First-principles data

Crystal; Symmetry; Case; Functional; Result; measured
LiY12Co6; Im-3, #204; -; r²SCAN; "crystallographic density Dx 5.06 g/cm3; decomposition energy ΔEd (compound minus competing phases) 37 meV per atom; cohesive energy Ec 4.21 eV atom⁻¹; total density of states (TDOS) at EF 0.94 per eV per atom"; -
BiSbTe3; R3m, #160; -; r2SCAN+rVV10; "crystallographic density Dx 6.98 g/cm3; decomposition energy ΔEd (compound minus competing phases) 2 meV per atom; cohesive energy Ec 2.77 eV atom⁻¹"; -
Lu2NiIn2Sn4; Cmmm, #65; -; PBEsol; "crystallographic density Dx 9.10 g/cm3; total density of states (TDOS) at EF 0.43 per eV per atom"; -
Magnéli phase V6O11; -; -; r2SCAN+U; "crystallographic density Dx 4.65 g/cm3; decomposition energy ΔEd (compound minus competing phases) 0 meV per atom"; -
MgNbPt2; P4/mmm, #123; -; r²SCAN; "crystallographic density Dx 13.31 g/cm3; decomposition energy ΔEd (compound minus competing phases) 2 meV per atom; cohesive energy Ec 5.68 eV atom⁻¹; total density of states (TDOS) at EF 0.32 per eV per atom"; -
Ag4TeO5; C2/c, #15; -; r²SCAN; "crystallographic density Dx 7.75 g/cm3; decomposition energy ΔEd (compound minus competing phases) 10 meV per atom; cohesive energy Ec 3.34 eV atom⁻¹"; -
PrSmSi; I4/mmm, #139; -; r2SCAN+rVV10; "crystallographic density Dx 6.42 g/cm3; total density of states (TDOS) at EF 0.652 per eV per atom"; -
Mn3Fe2Ge3; P63/mcm; -; r²SCAN; "crystallographic density Dx 7.51 g/cm3; decomposition energy ΔEd (compound minus competing phases) 15 meV per atom; cohesive energy Ec 3.98 eV atom⁻¹; total density of states (TDOS) at EF 0.44 per eV per atom"; -
BaAg2GeTe4; I222; -; r²SCAN; "crystallographic density Dx 5.86 g/cm3; decomposition energy ΔEd (compound minus competing phases) 9 meV per atom; cohesive energy Ec 3.21 eV atom⁻¹; total density of states (TDOS) at EF 0.04 per eV per atom"; -
CdMn2O4; I41/amd; -; r²SCAN; "crystallographic density Dx 5.70 g/cm3; decomposition energy ΔEd (compound minus competing phases) -17 meV per atom; cohesive energy Ec 4.57 eV atom⁻¹"; -
LiFe2P2; I4/mmm, #139; -; r²SCAN; "crystallographic density Dx 4.76 g/cm3; decomposition energy ΔEd (compound minus competing phases) 66 meV per atom; cohesive energy Ec 4.01 eV atom⁻¹; total density of states (TDOS) at EF 0.34 per eV per atom"; -
LaScTeO6; P-31c, #163; -; r²SCAN; "crystallographic density Dx 5.33 g/cm3; decomposition energy ΔEd (compound minus competing phases) 7 meV per atom; cohesive energy Ec 5.74 eV atom⁻¹"; -
PtZn7Ge8As12P4; P1, #1; -; r²SCAN; "crystallographic density Dx 5.36 g/cm3; decomposition energy ΔEd (compound minus competing phases) 72 meV per atom; cohesive energy Ec 3.18 eV atom⁻¹; total density of states (TDOS) at EF 0.24 per eV per atom"; -
AgHg2GaS4; I-42m; -; r2SCAN+rVV10; "crystallographic density Dx 6.29 g/cm3; decomposition energy ΔEd (compound minus competing phases) 24 meV per atom; cohesive energy Ec 2.91 eV atom⁻¹"; -
Ca16Mg7CrBi16; P1, #1; -; r2SCAN+rVV10; "crystallographic density Dx 5.69 g/cm3; decomposition energy ΔEd (compound minus competing phases) 18 meV per atom; cohesive energy Ec 3.18 eV atom⁻¹; total density of states (TDOS) at EF 0.06 per eV per atom"; -
SiAs2Se4; R-3m, #166; -; rev-vdW-DF2; "crystallographic density Dx 5.27 g/cm3; decomposition energy ΔEd (compound minus competing phases) 138 meV per atom"; -
CaGa4O7; C2/c; -; r²SCAN; "crystallographic density Dx 4.41 g/cm3; decomposition energy ΔEd (compound minus competing phases) -2 meV per atom; cohesive energy Ec 5.08 eV atom⁻¹"; -
In2AlSb3; I-4m2, #119; -; r2SCAN+rVV10; "crystallographic density Dx 5.26 g/cm3; decomposition energy ΔEd (compound minus competing phases) 8 meV per atom; cohesive energy Ec 3.11 eV atom⁻¹"; -
CaTh3N4; P63/mmc, #194; no spin; r²SCAN; "crystallographic density Dx 9.60 g/cm3; cohesive energy Ec 6.52 eV atom⁻¹; total density of states (TDOS) at EF 0.287 per eV per atom"; -
Hf16Mo16C32O; R3m, #160; no spin; r²SCAN; "crystallographic density Dx 10.72 g/cm3; cohesive energy Ec 7.22 eV atom⁻¹; total density of states (TDOS) at EF 0.022 per eV per atom"; -
VCu2; I4/mmm, #139; -; r²SCAN; "crystallographic density Dx 8.03 g/cm3; decomposition energy ΔEd (compound minus competing phases) 58 meV per atom; cohesive energy Ec 4.10 eV atom⁻¹; total density of states (TDOS) at EF 0.63 per eV per atom"; -
Nd2MgSnO6; P21/c, #14; -; r2SCAN+rVV10; "crystallographic density Dx 6.99 g/cm3; decomposition energy ΔEd (compound minus competing phases) -13 meV per atom"; -
CuHg2AlTe4; I-42m; -; r²SCAN; "crystallographic density Dx 6.68 g/cm3; decomposition energy ΔEd (compound minus competing phases) 9 meV per atom; cohesive energy Ec 2.49 eV atom⁻¹"; -
SrAl5; P6/mmm; -; r²SCAN; "crystallographic density Dx 2.99 g/cm3; decomposition energy ΔEd (compound minus competing phases) 63 meV per atom; cohesive energy Ec 3.45 eV atom⁻¹; total density of states (TDOS) at EF 0.40 per eV per atom"; -
Mg5AgGa2; Pbam, #55; -; r²SCAN; "crystallographic density Dx 3.99 g/cm3; decomposition energy ΔEd (compound minus competing phases) 42 meV per atom; cohesive energy Ec 2.27 eV atom⁻¹; total density of states (TDOS) at EF 0.34 per eV per atom"; -
LaMg11Zn; C2/m; -; r²SCAN; "crystallographic density Dx 2.60 g/cm3; decomposition energy ΔEd (compound minus competing phases) 2 meV per atom; cohesive energy Ec 1.96 eV atom⁻¹; total density of states (TDOS) at EF 0.36 per eV per atom"; -
V2SiO4; C2/m, #12; -; r2SCAN+U; crystallographic density Dx 4.68 g/cm3; -
Cu7Ge; Pmmn; -; r²SCAN; "crystallographic density Dx 9.04 g/cm3; decomposition energy ΔEd (compound minus competing phases) 11 meV per atom; cohesive energy Ec 3.88 eV atom⁻¹; total density of states (TDOS) at EF 0.29 per eV per atom"; -
TiPdGe; Pnma, #62; -; r²SCAN; "crystallographic density Dx 8.12 g/cm3; decomposition energy ΔEd (compound minus competing phases) -77 meV per atom; cohesive energy Ec 4.96 eV atom⁻¹; total density of states (TDOS) at EF 0.11 per eV per atom"; -
Fe6SnGe; P4/mmm, #123; -; r²SCAN; "crystallographic density Dx 8.35 g/cm3; decomposition energy ΔEd (compound minus competing phases) 100 meV per atom; cohesive energy Ec 4.33 eV atom⁻¹; total density of states (TDOS) at EF 0.53 per eV per atom"; -
Na4BaTi2Si10B2O30; P-1, #2; -; r²SCAN; "crystallographic density Dx 3.10 g/cm3; decomposition energy ΔEd (compound minus competing phases) -9 meV per atom; cohesive energy Ec 6.23 eV atom⁻¹"; Na4BaTi2Si10B2O30 (leucosphenite, C2/m): density = 3.103 g/cm³ (calculated from unit cell, X-ray density)
NaCu9Ge4; I4/mcm; -; r²SCAN; "crystallographic density Dx 7.43 g/cm3; decomposition energy ΔEd (compound minus competing phases) -2 meV per atom; cohesive energy Ec 3.72 eV atom⁻¹; total density of states (TDOS) at EF 0.15 per eV per atom"; -